DFT results

* Cs2CaCl2I2 (I4/mmm), (100) surface, 13.5 Å film: LDA (remark: doubtful: it includes the strain energy of another functional's geometry) surface energy per unit area 0.3 J/m^2
* B19 TiPt (Pmma), (110) surface, 4.7 Å film: HSE06 density of states N(E) averaged over approximately EF ± 0.2 eV 0.495 states/eV per atom
* In3AlSb2As2 (Amm2): LAK (remark: doubtful: it includes the strain energy of another functional's geometry) mixing enthalpy with respect to Amm2 In3AlSb4 and Amm2 In3AlAs4 34.31 meV per atom
* FeRu3Ga4 (P4/mmm, tetragonal): PBEsol volume 13 Å³/atom